Task: estimate the revTPSS result for orthorhombic Zr$_6$ReOs$_2$ (#63).
Answer: theoretical density 10.87 g cm⁻³ and DOS at the Fermi level 0.77 per eV per atom